Crystal & Symmetry & Theory & Remark & Theoretical smallest direct gap [eV] \\
\hline
C$_9$H$_5$N & P$\bar{1}$, triclinic & RS-DDH & doubtful: the k-mesh, or the interpolation on it, may be too coarse & 5.525 \\
Ga2CuAgO4 & P-6m2 & DFT-PBEsol & - & 1.123 \\
SrLa$_2$Te$_2$F$_4$ & I4/mmm, tetragonal & PBEsol+D3 & - & 0.711 \\
ScAl5B2N8 & P3m1 & TM & - & 2.126 \\